Simulation summary

Compound & System & Method & Remark & Axial ⁹¹Zr hyperfine coupling b (A∥ = a + 2b) [MHz] \\
\hline
monoclinic ZrO₂ & defect pair of a substitutional Ti impurity at the Zr site and the O vacancy, charge -1, spin 1/2, on the O site with 3 Zr at a mean 2.09 Å, about C1 symmetry, nucleus: Zr with 6 O at 2.04 to 2.29 Å, 3.36 Å from the atom with the most spin & PBEsol on HSE06 geometries & hardly checked against measurements for such a metal; the isotropic part lacks core polarization & -1.30 \\